DFT results

Calculations on the etch step *MoCl3 + *Cl → MoCl4(g) (the Mo is an adatom, and takes Cl from the terrace) on Mo(110) with 3.6 Cl/nm² on the terrace (1.12 nm² surface cell) with r²SCAN+rVV10 (remark: not checked against measurements) yield an energy of reaction forming the adsorbed product, lowest-energy structure found of -0.05 eV. With ωB97X-D3(BJ), we obtain for the transition state of the gas-phase ligand exchange Co(acac)2 + BH3 → CoH(acac) + BH2OC(CH3)(CHC(CH3)(O)) (quartet path, step 2 of 2; acac: acetylacetonate) an imaginary frequency magnitude of 57 cm-1, a bond length d_Co–B of the additional bond between the two reacting species of 2.13 Å, a Co–B Mayer BO (additional inter-reactant bond) of 0.49, a bond length d_Co–H of the additional bond between the two reacting species of 1.73 Å, a Co–H Mayer BO (additional inter-reactant bond) of 0.38 and a Hirshfeld group charge Q of the atoms originating from the first reactant of 0.12 e. Calculations on an O atom (bonded to 1 In, 1 Ga and 1 Zn; 3.65 Å from the defect) at interstitial H (charge -1; as a hydroxyl; nearest metals Zn at 2.5 Å, Zn at 2.5 Å, Zn at 3.2 Å, Ga at 3.6 Å and In at 3.6 Å) in reduced-density amorphous InGaZnO₄ (ρ = 4.75 g cm⁻³) with HSE06 on r²SCAN geometries (remark: such values missed their lab check; a learned potential made the glass; metals trap two of the electrons, and in HSE06 such forms are almost never as stable as charge +1) yield a ¹⁷O quadrupolar coupling constant C_Q of 4.38 MHz. Calculations on migration of the ruthenium interstitial in hexagonal vanadium(III) nitride (P-6m2) with RPBE on r²SCAN geometries (remark: not checked against measurements) yield a true interstitial energy above the ground-state configuration on a host lattice site of 0.72 eV. With r2SCAN, we obtain for an O atom (bonded to 1 In and 3 Zn; 3.48 Å from the defect) at interstitial H (charge -1; as a hydroxyl; nearest metals Zn at 2.5 Å, Zn at 2.5 Å, In at 2.5 Å, Zn at 2.6 Å and Zn at 2.8 Å) in amorphous In-Zn oxide (In:Zn = 1:2) (remark: such values missed their lab check; a learned potential made the glass; metals trap two of the electrons, and in HSE06 such forms are almost never as stable as charge +1) a ¹⁷O quadrupolar coupling constant C_Q of 2.19 MHz and an asymmetry parameter of the nuclear quadrupole interaction of 0.02. With ωB97M-V with measured sublimation enthalpies, we obtain for the reaction Rh(hfac)(CO)2(g) + 5/4 O2(g) → Rh(s) + CF3CHO(g) + 3/2 CF2O(g) + 1/2 CO2(g) + 3 CO(g) (hfac: hexafluoroacetylacetonate) (remark: this method missed its lab check) a reaction enthalpy at 298 K of -3.79 eV. Calculations on the gas-phase reaction BMe2(NHiPr) → BMe2(NH2) + propene with r²SCAN-D4//PBE0-D3(BJ) (remark: not checked against measurements) yield a reaction enthalpy at 298 K of 71.0 kJ/mol. Calculations on the gas-phase dissociation OCH2CF3⁺ (rearranged) → CF3CHO + H⁺ (parent molecule: 2,2,2-trifluoroethoxyl radical) with ωB97M-V//ωB97X-D3(BJ) (remark: not checked against measurements) yield a dissociation energy at 0 K of 6.72 eV. With PBEsol + Boltzmann transport, we obtain for fcc Ir(111) capped with a thin melt-quenched Ru layer (31 atoms/nm² layer, averaged over 2 samples, 102 Å² surface cell) (remark: the same calculation in r2SCAN missed its lab check; a learned potential made the layer; so thin a layer can crystallize, which makes the result depend on the cell) a complement of the specularity parameter, 1 - p (0 for specular scattering) of 0.508 and a (ρ − ρ_bulk)·d per surface of a thick film of 2.98 μΩ cm nm. With r²SCAN+rVV10//rev-vdW-DF2, we obtain for the reaction Ni(tmeda)* → Ni* + tmeda* on Ni(111) (tmeda: tetramethylethylenediamine) (remark: the same calculation in rev-vdW-DF2 missed its lab check; DFT didn't follow the whole path) a forward activation barrier from the adsorbed reactant of 1.61 eV. Calculations on Si–O bond scission in SiF₃-OSi(OH)₃, a molecular model of SiO₂, via acidic hydrolysis with H₃O⁺ in water (3 additional explicit H₂O, etchant at 1 mol L⁻¹, associative reaction path) with ωB97M-V/C-PCM//B3LYP-D4 (remark: this method missed its lab check; probably too high, as the hydronium must stay beside the bond) yield a G(INT3, adduct) − G(separated reactants) at 25 °C of 68.7 kJ/mol, a G(TS4) − G(separated reactants) for Si-O cleavage at 25 °C of 74.7 kJ/mol and a Gibbs free energy of the product complex relative to the separated reactants at 25 °C of 54.6 kJ/mol. With HSE06-D3(BJ)//r²SCAN+rVV10, we obtain for the reaction O-H* + HfCpCl3 → O-Hf(C5H5)Cl2* + HCl (HfCpCl3 = trichloro(cyclopentadienyl)hafnium) on β-Si₃N₄(0001) surface with OH and NH densities of 6.0 and 6.0 nm⁻², respectively (1.50 nm² supercell) (remark: not checked against measurements; the slab has a lower form) a reaction energy between isolated reactants and isolated products of -0.39 eV. Calculations on the tungsten interstitial (Wᵢ) in 2H-aluminium nitride (neutral charge state) with HSE06 (remark: from a small supercell, whose images affect the defect strongly) yield an on-site force constant of W along the softest direction of 31.8 eV/Å², an on-site IFC of W (intermediate axis) of 54.9 eV/Å² and an on-site spring constant k_max of tungsten in the direction of greatest stiffness of 54.9 eV/Å². Calculations on the gas-phase ion-pair formation e⁻ + WF5(OEt) → WF4(OEt)⁺ + F⁻ + e⁻ with PBE0-D3(BJ)//ωB97X-D3(BJ) (remark: not checked against measurements) yield a reaction threshold energy from thermochemistry at 0 K of 9.37 eV. With PBEsol (partly with r²SCAN force constants) + T-matrix, we obtain for indium replacing carbon (InC) in 4H-carborundum (4H structure, defect on C_h with net charge +1 and 2 unpaired electrons) (remark: not checked against measurements; the defect's scattering is probably a little low; a weak resonance can come from the cell's size; leaves out scattering by the defect's spin or reorientation; from a small supercell, whose images affect the defect strongly; sensitive to a small gap between the defect's levels) a frequency of resonant phonon scattering of 2.8 THz. Calculations on HfO₂:Ba (Pca2₁, 3.12% cation-site substitution, 1.56% of O sites vacant for charge balance) (on a (001) polar-phase template at +3% epitaxial strain, in its own energetically favored orientation, one Hf₃₁BaO₆₃ quasirandom configuration) with HSE06 on r²SCAN+rVV10 geometries (remark: not checked against measurements) yield a computed band gap (counting any defect levels) of 5.6 eV.